DFT results

When Ag2CdSnTe4 in I-4 (temperature: 600, bands: hse06, carriers: electrons, doping: 19) is calculated with AMSET without the carriers' screening of phonons (r2SCAN's bands fitted to HSE06's, with spin-orbit coupling), the polar optical phonon scattering rate of electrons in the pure crystal at 600 K is 23.4 per ps and the n-type Seebeck coefficient S (10¹⁹ cm⁻³, 600 K, AMSET) is -143 μV K⁻¹.